DFT results

With DFT (PBEsol), we obtain for a rocksalt-structured MgO/CaO superlattice with (110) interfaces (1:1 cation layers per repeat, no external stress) (remark: not checked against measurements) an energy relative to 0.5 rock-salt MgO + 0.5 rock-salt CaO of 298.4 meV per formula unit.